Compound; Space group; System; Theory; Remark; Result
adsorbate-free Cu(111) surface; -; ordered monolayer of the carboxylic acid C12H24O2 (R-COOH → RCOO* + ½ H2, R = undecyl), 4.55 molecules per square nanometre, with 1 in the computational cell; r2SCAN+rVV10 on rev-vdW-DF2 geometries; "this kind of calculation missed its lab check; such changes were mostly too negative"; work function difference (coated minus uncoated) -1.12 eV
hydroxylated α-cristobalite SiO2(101) (4.9 OH/nm², single silanols); -; etch step (*O)3Si(OCH3) + HCl(g) → (*O)2SiCl(OCH3) + *OH (HCl breaking the Si-O back bond), supercell cross-section 1.63 nm²; r2SCAN+rVV10; -; "E_HOMO − E_vac of the slab before reaction -7.68 eV; LUMO level of the slab before the etch step (E_vac = 0) -1.42 eV; Δμz per cell (TS − initial surface, z pointing out of the surface) -0.20 e Å"
In-Ga-Zn oxide (amorphous, 5:1:6 metal atomic ratio); -; Zn atom (bonded to 4 O at 1.94 to 2.02 Å) (the lower in coupling of 2 such), quenched sample no. 2, free of defects; LAK on r2SCAN geometries; "such values missed their lab check; a learned potential made the glass"; electric quadrupole interaction constant C_Q(⁶⁷Zn) -19.7 MHz
LuOsB2; Pnma; r2SCAN structure, axes b < a < c; r2SCAN+SOC + Boltzmann transport with a constant mean free path; not checked against measurements; "transverse orbital magnetoresistance ratio averaged over three axes for field times mean free path of 100 T nm 2.2 %; transverse orbital magnetoresistance ratio averaged over three axes for field times mean free path of 1000 T nm 71 %; orbital Δρ/ρ (B ∥ I, three-axis average, Bℓ = 100 T nm) 0.59 %; orbital Δρ/ρ (B ∥ I, three-axis average, Bℓ = 1000 T nm) 9.5 %"
RhOCp adsorbed on Rh(111); -; -; rev-vdW-DF2; this method missed its lab check; formation energy taking Rh(s), CH4(g), H2O(g) and H2(g) as the reference states 5.56 eV
Sr/1H-TaS2 monolayer with one upper-face S monovacancy (one Sr atom, no substrate); -; landing site for approach from below; rev-vdW-DF2; -; "Bader charge of Sr 1.54 e; Sr magnetic moment (Hirshfeld) 0.00 μB; net spin moment 0 μB; nearest-neighbor Sr–S distance 2.83 angstrom; nearest-neighbor Sr–Ta distance 3.59 angstrom"
amorphous In-Ga-Zn oxide (In:Ga:Zn = 10:1:1); -; "O atom (neighbours Zn at 1.95 Å (which has 5 O), In at 2.09 Å (4 O), In at 2.21 Å (6 O); 2.86 Å from the defect) at an O vacancy (charge +1; the missing O was bonded to 3 In and 1 Zn; nearest metals In at 2.2 Å, In at 2.2 Å, Zn at 2.7 Å, In at 2.8 Å and Zn at 3.7 Å)"; HSE06 on r2SCAN geometries; "a learned potential made the glass; this form is never the stable one in HSE06"; "s contribution to the local spin moment in the PAW sphere 0.009 electrons; np↑ − np↓ within the atomic PAW sphere 0.095 electrons"
polar Pca2₁ phase of Hf0.5Zr0.5O2 with 6.25 cat.% Sr and compensating vacancies on 3.12% of O sites; -; stress-free, single Hf15Zr15Sr2O62 special quasirandom structure, lowest-barrier path found without constraints for polarization reversal in 32 formula units; HSE06 on r2SCAN+rVV10 geometries; not checked against measurements; polarization reversal barrier 34.4 meV per formula unit
N-covered RuAl(110) at a coverage of 12.0 N atoms/nm², starting from the clean surface; -; 1.00 nm^2 surface supercell; r2SCAN+rVV10; "a rebuilt layer, which a real surface needn't reach; r2SCAN+rVV10's magnetism here may be an artefact; this method missed its lab check on level shifts"; "work function Φ 4.80 eV; work function change upon surface modification -0.03 eV"
zinc-blende GaSb; F-43m; interstitial Ni, with the pure elements as reservoirs; r2SCAN+rVV10 with HSE06 band edges; "an unsure finite-size correction; a lower state may be missing; not checked against measurements"; "formation energy ΔEf with the Fermi level at the center of the bandgap 1.43 eV; favored charge state for the Fermi level at the gap center 0.00 e"
non-polar orthorhombic (Pbcn) HfO2 with Zr on 50% of the cation sites, with the dopants filling adjacent cation planes in turn, normal to the polar phase's c axis; -; stress-free, Hf16Zr16O64 cell; r2SCAN+rVV10; -; "shortest axis of the pseudocubic unit cell 4.952 angstrom; bpc (apc ≤ bpc ≤ cpc) 5.205 angstrom; longest pseudocubic axis 5.692 angstrom"
TiCl4 adsorbed on fluorinated α-Al2O3(0001), with 5.1 terminal F and 5.1 bridging F per nm²; -; coverage 0.73 per nm², intact; rev-vdW-DF2//r2SCAN+rVV10; not checked against measurements; adsorption energy (negative if bound) -0.66 eV
a single W adatom on 4H-SiC(0001), with one H on each top Si atom; -; including any reaction with the surface; HSE06+D3(BJ)//r2SCAN+rVV10; "the same calculation in r2SCAN+rVV10 missed its lab check; it reacts with the surface, and a lower structure may well be missing; the program warned about an electronic state"; adatom binding energy Eb, free-atom reference (positive = bound) 2.99 eV
ferroelectric LiNbO3; R3c; interstitial Zn, in the growth that favours it most, with chemical potentials relative to the elements of 0 eV for Zn; r2SCAN with HSE06 band edges; "a lower state may be missing; the guest may have taken a host atom's site; not checked against measurements"; "formation energy at the VBM for charge state +2 -6.53 eV; formation energy ΔEf with the Fermi level at the center of the bandgap -1.50 eV"
low-density amorphous InGaZnO4 (4.75 g/cm³); -; "Ga atom (bonded to 4 O; 3.56 Å from the defect) at interstitial H (charge +1; as a hydroxyl; nearest metals Ga at 2.4 Å, In at 2.7 Å, Zn at 2.9 Å, In at 2.9 Å and Zn at 3.2 Å)"; r²SCAN; "such values missed their lab check; a learned potential made the glass"; "⁷¹Ga quadrupolar coupling constant C_Q 14.8 MHz; electric field gradient asymmetry parameter 0.39"
cubic diamond (C); -; vacancy (V_C), total magnetic moment 0 μB for q = +2 and 1 μB for q = +1; DD-r2SCAN; -; "total mass-weighted distortion ΔQ (+2/+1) 0.32 amu^½ Å; maximum ionic displacement between the +2 and +1 charge states 0.03 angstrom"
Ta; Im-3m; Sn on Ta's site at the 1/2⟨111⟩ edge dislocation, Burgers vector 1/2⟨111⟩, line along ⟨112⟩, glide plane (110), one defect per 8.0 Å of line; PBEsol; -; "nearest-neighbor distance of Sn in the bulk 2.92 angstrom; Löwdin atomic charge on Sn (bulk) -0.33 e"
YAuSi; P6_3/mmc; r2SCAN-optimized geometry; r²SCAN; -; "ρ₀λ product along a (constant mean free path approximation) 21.7 ×10⁻¹⁶ Ω m²; ρλ along the c axis at constant λ 18.4 ×10⁻¹⁶ Ω m²; ρ·λ (constant-MFP model, with ρ taken as 3/Tr σ) 20.4 ×10⁻¹⁶ Ω m²"
hydroxylated monoclinic HfO2(-111) surface (2.3 terminal OH/nm², 2.3 bridging OH/nm²); -; "surface Hf atom (bonded to 6 O, and to I of the adsorbate; 1.8 Å below the adsorbate-free surface's top heavy atom; one of 3 alike) beside reacted HfI4 (split into HfI3 (on Hf and O) and I (on Hf)), at a coverage of 0.76/nm²"; r2SCAN ΔSCF on r2SCAN+rVV10 geometries; "its lab check passed, but had no case like this; other products may be lower; less sure for a transition metal in a compound"; "hafnium 4f7/2 core-electron binding energy shift (ΔCEBE) from the same level in the substrate 0.07 eV; Hf 4f7/2 CLS in the initial-state approximation, relative to the substrate peak 0.15 eV; final-state (screening) contribution to the Hf 4f7/2 binding energy shift from the substrate line -0.08 eV"
interstitially dissolved O at the (103)[010] symmetric tilt boundary in C11b WSi2; -; solute coverage of one atom per 1.00 nm²; r²SCAN; not checked against measurements; "Rice-Wang change in work of separation per solute atom, solute left in its as-cleaved position (negative if embrittling) -3.45 eV; ΔW_sep (solute at its as-cleaved surface site) -0.56 J/m2; interstitial-solute surface segregation energy, bulk WSi2 reference, as-cleaved solute position (negative for favorable segregation) -5.00 eV"
the gas-phase reaction SiBr(OMe)3 → SiBr(OMe)2 + OMe; -; -; PBE0-D3(BJ); not checked against measurements; "bond dissociation enthalpy at 298 K 472.5 kJ/mol; molar reaction entropy Δ_rS_m at 298 K and 1 bar 187 J/(mol K)"
Pca2_1 ZrO2:(Y,Ti) with 12.5% Y and 6.25% Ti on the cation sublattice and 3.12% charge-compensating V_O on the O sublattice; -; no applied stress, random alloy modelled by one Zr26Y4Ti2O62 SQS, single-domain, axis convention: 1 the longest axis, 3 parallel to P on the fluorite-referenced branch; PBEsol; "not checked against measurements; the polar phase is strongly distorted"; "piezoelectric charge coefficient (d33) -1.0 pm/V; piezoelectric charge coefficient (d31) 0.0 pm/V; piezoelectric charge coefficient (d32) -1.2 pm/V; piezoelectric charge coefficient (d15) 0.5 pm/V; piezoelectric charge coefficient (d24) 13.1 pm/V; d33,f (clamped film, along c) -1.47 pm/V"
[CdCl(H2O)5]+ + Cl- = [CdCl2(H2O)4] + H2O (aqueous); -; -; DLPNO-CCSD(T)/CBS//B3LYP-D4 plus ωB97M-V/SMD solvation with no outer waters; "the same calculation in ωB97M-V/SMD missed its lab check; the method's mean absolute error on like measurements is 9.5 log units"; log₁₀ K_bind (25 °C) 9.0
gas-phase dissociation Si(nPr)Cl3⁺ → Si(nPr)Cl2 + Cl⁺; -; -; ωB97M-V//ωB97X-D3(BJ); not checked against measurements; energy of dissociation at 0 K 7.82 eV
Al diffusion along the coincidence interface of Cu(111) with β-Si3N4(0001); -; matched at 9:1 surface cells, rotated by 0°, Si3N4 strained by -0.3% and -0.3%; RPBE; "the same calculation in r2SCAN missed its lab check; an idealized interface"; "Al_Cu–V_Cu pair migration barrier along [-101] 1.27 eV; Al_Cu–V_Cu pair migration barrier along [1-21] 1.27 eV; Al interstitial(cy) migration barrier along [-101] 1.77 eV; Al interstitial(cy) migration barrier along [1-21] 1.77 eV"
SiF adlayer on the Si-terminated HfSi(210) surface (b < c < a); -; cell cross-section 1.07 nm^2; rev-vdW-DF2; -; "work function Φ at 15.0 nm⁻² 6.91 eV; average net Bader charge on each adsorbate at 15.0 nm^-2 -0.17 e"
CaMgPb; Pnma; r2SCAN-relaxed structure, b < a < c; r²SCAN; its Fermi surface is small, so slight doping could change this greatly; "Sharvin conductance per unit area through the (001) plane 0.0111 ×10¹⁵ S/m²; Sharvin conductance per unit area through the (100) plane 0.0106 ×10¹⁵ S/m²; Sharvin conductance per unit area through the (010) plane 0.00899 ×10¹⁵ S/m²; Sharvin conductance per unit area through the (110) plane 0.0102 ×10¹⁵ S/m²; Sharvin conductance per unit area through the (101) plane 0.0120 ×10¹⁵ S/m²; Sharvin conductance per unit area through the (011) plane 0.00930 ×10¹⁵ S/m²"
bond-breaking step SiH(CH3)3* → Si(CH3)3* + H* on fluorine-precovered iridium (111), 11.6 F nm⁻²; -; cell cross-section 1.03 nm^2; r2SCAN+rVV10//rev-vdW-DF2; "the same calculation in rev-vdW-DF2 missed its lab check on clean surfaces' barriers; an adsorbed state may be short-lived; the top lies below the separated reactants or products"; forward barrier Ea,fwd, referenced to the adsorbed reactant -0.15 eV
bixbyite In2O3; Ia-3; vacancy-assisted diffusion of substitutional Be on In sites, path: the lowest for long-range travel, charge -4; HSE06; "the pair may not be bound; not checked against measurements"; E_mig 1.98 eV
process Si(SiH3)F(g) + e⁻ → Si(SiH3)(g) + F⁺(g) + 2e⁻; -; -; B2GP-PLYP-D3(BJ)//ωB97X-D3(BJ); not checked against measurements; thermodynamic threshold (T = 0 K) 23.29 eV
Zr-alloyed RP Sr3Ti2O7 (1 Ti → Zr per 2 f.u.); -; stress-free, space group C2, the ideal Ruddlesden-Popper cell's axes a ≤ b, single domain at 0 K and fixed strain; LDA; "the same calculation in r2SCAN+rVV10 missed its lab check; functionals disagree over twofold along one direction; the cell is polar, so this may be a frozen ferroelectric's response; its symmetry isn't settled"; "mean static dielectric constant ε0 98.3; static relative permittivity along the a axis 134; static relative permittivity along the b axis 135; static relative permittivity along the c axis 25.7"
one Au atom on free-standing graphene with a six-atom hole (one ring) whose 6 rim atoms each carry one F; -; where it lands; r2SCAN+rVV10; -; "Bader charge of Au -0.02 e; Au magnetic moment (Hirshfeld) 0.53 μB; net spin moment 1 μB; nearest-neighbor Au–C distance 2.15 angstrom"